Calculations on ThPS (P4/nmm) with r²SCAN yield a Fermi-level DOS including spin-orbit effects of 0.32 per eV per atom.
With r²SCAN+rVV10, we obtain for ZnIn2Te4 (I-4) a square root of the c-axis mean-square displacement (MSD) of Zn at 298 K of 0.134 Å, a u_rms of Zn perpendicular to c at 298 K of 0.132 Å, a square root of the c-axis mean-square displacement (MSD) of In at 298 K of 0.123 Å, a u_rms of In perpendicular to c at 298 K of 0.126 Å, a square root of the c-axis mean-square displacement (MSD) of Te at 298 K of 0.120 Å and a u_rms of Te perpendicular to c at 298 K of 0.119 Å.
With HSE, we obtain for Bi 4f7/2 core-level photoemission in CuBi2O4 (P4/ncc) a binding energy with respect to the top of the valence band of 155.67 eV.
With r²SCAN+U and HSE06, we obtain for CrSO4F (C2/c) a max. polar LO freq. of 1270 cm^-1.
With r²SCAN, we obtain for Ga2P3O9F3 (P63/m) an rms vibrational amplitude of gallium along a single axis at T = 298 K of 0.088 Å, an rms vibrational amplitude of phosphorus along a single axis at T = 298 K of 0.079 Å, an rms vibrational amplitude of oxygen along a single axis at T = 298 K of 0.109 Å and an rms vibrational amplitude of fluorine along a single axis at T = 298 K of 0.128 Å.
Calculations on GaAlP2 (P-4m2) with r²SCAN+SOC yield an electrical conductivity per relaxation time σ/τ of the undoped material at 900 K of 0.00013 ×10¹⁸ per Ω m s.
Calculations on n-type carriers in MgAgAs-type PbAuY with HSE06+SOC yield a (S²σ/τ)_max at T = 300 K of 10 ×10¹⁰ W/(m K² s), a (S²σ/τ)_max at T = 600 K of 33 ×10¹⁰ W/(m K² s) and a (S²σ/τ)_max at T = 900 K of 65 ×10¹⁰ W/(m K² s).
Calculations on KNaTiO3 (C2/c) (at 600 K) with r²SCAN yield a phonon frequency below which 50% of the heat is carried for a grain size of 100 nm of 85 cm^-1 and a phonon frequency below which 90% of the heat is carried for a grain size of 100 nm of 513 cm^-1.
With r²SCAN, we obtain for Ca3TeO6 (R-3) a highest phonon frequency ω_max of 725 cm^-1, a highest LO phonon frequency at Γ of 725 cm^-1, a mean phonon frequency of 357 cm^-1, a Debye characteristic temperature from the first moment of the phonon spectrum of 684 K, a maximum phonon gap of 68 cm^-1 and a vibrational energy at 0 K of 66.3 meV per atom.
Calculations on AlInO2 (R-3m) with r²SCAN yield an rms vibrational amplitude of indium along a single axis at T = 298 K of 0.073 Å, an rms vibrational amplitude of aluminum along a single axis at T = 298 K of 0.059 Å and an rms vibrational amplitude of oxygen along a single axis at T = 298 K of 0.063 Å.
Calculations on ZnHgS2 (I-42d) (at T = 300 K) with r²SCAN yield a cubic-to-harmonic force ratio in percent at classical thermal displacements of 24, a percentage contribution of four-phonon processes to the scattering of heat-carrying phonons of 34 and a percentage of κ_lat carried by phonon coherences of 9.
Calculations on Ba3MgIr2O9 (P-3m1) (at 300 K) with r²SCAN (remark: metallic, and in good metals electrons carry most of the heat; the lattice part leaves out scattering by electrons, so may be too high) yield a lattice thermal conductivity (κ_l) along [100] of 6.6 W m-1 K-1, a lattice thermal conductivity κ_l in the b direction of 6.6 W m-1 K-1 and a c-axis lattice thermal conductivity of 5.7 W m-1 K-1.